Calculated properties

Within DFT (PBEsol), MoRhCo2 (space group P3m1, No. 156) is found to have a magnetization M of 0.6 μB per atom.
VBiO2F2 (space group C2/c) was studied in PBE+U, where its magnetization M equals 0.0 μB per atom.